First-principles data

HSE06+D3 gives a sheet of VSe2H (two layers, turned 180°, Se over Se) an ionization potential of 6.1 eV. rev-vdW-DF2 gives a freestanding sheet of Sb$_2$SSe$_2$ (parallel bilayer, Se-on-Se stacking) an ionization potential of 5.5 eV. rVV10 predicts that a freestanding sheet of CrSCl (2L, θ = 180°, Cl atop Cr) (remark: doubtful) has an ionization potential of 6.4 eV. rev-vdW-DF2 predicts that a freestanding sheet of PbAt$_2$ (2L, θ = 180°, At atop Pb) has an ionization potential of 6.0 eV. LDA predicts that a freestanding sheet of LaFI$_2$ has an ionization potential of 6.7 eV. HISS gives a sheet of BSe (two layers, turned 180°, Se over Se) an ionization potential of 6.4 eV.